Simulation summary

Compound  Space group  System  Functional  Calculated electronic band gap [eV]  measured
ZrCo<sub>2</sub>P<sub>2</sub>  #164  at 3 GPa  r²SCAN  0.00  -
Mn<sub>2</sub>CdGe  #107  -  HSE06  0.00  -
stannite-type CZTSe  -  -2.4% uniaxial strain along [110]  HSE06  0.68  unstrained Cu2ZnSnSe4 (I-4): band gap 1.0 eV (direct)
CaYB<sub>2</sub>O<sub>6</sub>  #148  -  HSE06  0.00  -
Ti<sub>2</sub>N<sub>2</sub>O  #36  -  DD-r2SCANH  3.60  -
Ga<sub>3</sub>AlP<sub>2</sub>Bi<sub>2</sub>  #38  -  r2SCAN+D3(BJ)-ATM  0.00  -
LaFeF6  Fm-3m  -  WC  1.47  -
B2 WMo  Pm-3m  -  GAM  0.00  -
AlB<sub>4</sub>P<sub>4</sub>Sb  #82  -  HSE06  1.74  -
NaGaGeSeS<sub>3</sub>  #1  -  HSE06  3.73  -
Cs<sub>2</sub>POF<sub>5</sub>  #107  -  evGW0@r2SCAN  8.28  -
LuAP (LuAlO<sub>3</sub>)  #161  -  r²SCAN  6.07  -